DFT results

compound, space group, case, functional, formation energy from the elements [eV/atom]
NdMgTe3, Pbcm, spin-restricted, r²SCAN+rVV10, -1.19
LaRuF7, P-1, -, r²SCAN+rVV10, -3.10